SiO2 on Si0.75Ge0.25(110) strained to Si, Si dangling bond (backed by three Si, a centre of the Pb family) with added O near the interface, 0.8 Å into the Si0.75Ge0.25 from interface 2
functional: HSE06 hybrid DFT
remark: one site in one model; the passivant also bonds to other atoms; the defect moves or rebonds away from this site; this method missed its lab check
one third of the trace of the 29Si hyperfine tensor A, atom with the most spin, charge state 0: -434.5 MHz